Calculations on a Pt_Si-Te_Si pair in Si-I (charge +1, spin 1/2, about Cs symmetry, nucleus: Te with 3 Si at 2.57 Å and 1 Pt at 2.59 Å, part of the defect, 2.59 Å from the atom with the most spin) with r2SCAN on HSE06 geometries (remark: rough, as it's sensitive to the k-mesh; the isotropic part lacks core polarization; in a test radical the isotropic part was over 25% off the all-electron value) yield an isotropic ¹²⁵Te hyperfine coupling a of 76.3 MHz and an axial ¹²⁵Te hyperfine coupling b (A∥ = a + 2b) of 7.08 MHz.